B2Al3P2As3 [R3m] | PET-MAD-S 1.6 (machine-learned potential) | ΔH_f: -0.26 eV atom⁻¹
InPd5Sb [P4/mmm] | PET-OMat-S (machine-learned potential) | softest optical mode frequency at q = 0 (negative if unstable): 86.92 cm-1